DFT results

(110) Cs₃BAs₂ surface in C2/c, monoclinic, thickness t = 6.7 Å
functional: HSE06
⟨dNN⟩: 2.669 Å
slab thickness between the outermost nuclei: 4.869 Å
shortest nearest-neighbor distance: 1.863 Å